Simulation summary

1. Ac3GeS2 (space group C2/c): DFT (r2SCAN) bulk modulus B_0 65 GPa
2. Mo3CoGe8 (space group C2/m): DFT (r2SCAN) V/N 14.9 Å^3/atom